formula; case; theory; remark; isotropic ¹H hyperfine coupling [MHz]; principal ¹H hyperfine value (smallest in size) [MHz]; principal ¹H hyperfine value (middle in size) [MHz]; principal ¹H hyperfine value (largest in size) [MHz]
reduced-density amorphous InGaZnO4 (ρ = 5.53 g cm⁻³); "H atom (neighbours Zn at 1.79 Å (which has 4 O), In at 2.43 Å (5 O); nearest O at 2.14 and 2.25 Å) with the most spin in its sphere at interstitial H (charge 0; as H on metal; nearest metals Zn at 1.8 Å, In at 2.4 Å, Zn at 2.5 Å, In at 2.9 Å and Ga at 3.2 Å)"; HSE06 on r²SCAN geometries; "a learned potential made the glass; this form is never the stable one in HSE06"; 1041; 1035; 1042; 1045